Computed values

When Hg2Tl4Cl3F (space group C222, #21) is calculated with DFT (r2SCAN), the average nearest-neighbor distance around Cl (CN = 4) is 2.987 Å.
When NaAg2BiBr4Cl2 (space group P1, #1) is calculated with DFT (r2SCAN), the average nearest-neighbor distance around Cl (CN = 4) is 2.833 Å.
We ran DFT (r2SCAN) on Na2LiInBr4Cl2 (space group P1, #1) and found that its average nearest-neighbor distance around Cl (CN = 4) is 2.675 Å.